{"compound": "heavily lead-doped GaAs (F-43m, 1.4×10²¹ dopant atoms/cm³ on 6.25% of the gallium sites)", "system": "periodic neutral impurities, r2SCAN lattice of the undoped host, spin-orbit coupling neglected", "method": "TASK on r²SCAN geometries", "remark": "not checked against measurements; its carriers are neither clearly free nor bound", "theoretical mean energy of the majority-spin Pb s level in the gap (above the valence band edge) [eV]": 1.25, "theoretical bottom of the majority-spin Pb s level in the gap (above the valence band edge) [eV]": 0.88, "theoretical top of the majority-spin Pb s level in the gap (above the valence band edge) [eV]": 1.38, "filling of the majority-spin Pb s level in the gap [%]": 91, "share on Pb of the majority-spin Pb s level in the gap [%]": 27}